Computed values

Fe3Ge (space group I4/mmm, #139)
functional: r²SCAN
calculated band-gap energy: 0.0 eV

Al10Ge2O19 (space group Cmc2_1, #36)
functional: HSE06
calculated band-gap energy: 4.2 eV

MgMn2Zn (space group P3m1, #156)
functional: r²SCAN
calculated band-gap energy: 0.0 eV

CaTe2Y (space group P6_3/mmc, #194)
functional: HSE06
calculated band-gap energy: 0.0 eV

CsF6Fr2Sc (space group Fm-3m, #225)
functional: HSE06
calculated band-gap energy: 8.0 eV

BLi5O4 (space group Pbca, #61)
functional: HSE06
calculated band-gap energy: 7.6 eV

F3Sc (space group P6_322, #182)
functional: HSE06
calculated band-gap energy: 9.1 eV

N2TiY (space group R-3m, #166)
functional: r²SCAN
calculated band-gap energy: 0.0 eV

CPd (space group Fm-3m, #225)
functional: r²SCAN
calculated band-gap energy: 0.0 eV

FeF3 (space group C2)
functional: r2SCAN+U
calculated band-gap energy: 0.5 eV

In7Ge3 (space group P-3m1)
functional: PBEsol
calculated band-gap energy: 0.0 eV

CuMnSn (space group F-43m, #216)
functional: r²SCAN
calculated band-gap energy: 0.0 eV